| Crystal | System | Theory | Remark | ω_harm (intensity-weighted mean) [cm^-1] |
|---|---|---|---|---|
| SiO2(101) (α-cristobalite, 4.9 single silanols/nm²) | band of the twist of CH2 bonded to C and N (mixed with the rock of CH3 bonded to C; wag of CH2 bonded to C and N; 6 modes per cell) at the reacting site after the step O-H* + Hf(NEt2)4 → O-Hf(NEt2)3* + HNEt2, cell area 1.6 nm² | rev-vdW-DF2 | such values missed their lab check in r2SCAN+rVV10; the product may have lower forms | 1280 |